{"formula": "tetragonal bismuth oxyselenide", "sg": "I4/mmm", "case": "brittle cleavage parallel to the (001) crystallographic plane, anti-ThCr2Si2-type structure, cut between atomic planes 1.81 Å apart, with Se outermost on one side and Bi on the other", "xc": "r2SCAN meta-GGA", "rigid separation energy (at a rigid opening of 1.05 Å) [J/m²]": 1.152, "rigid separation energy (at a rigid opening of 1.4 Å) [J/m²]": 1.658, "rigid separation energy (at a rigid opening of 1.9 Å) [J/m²]": 2.244, "rigid separation energy (at a rigid opening of 2.6 Å) [J/m²]": 2.643, "rigid separation energy (at a rigid opening of 3.6 Å) [J/m²]": 2.866}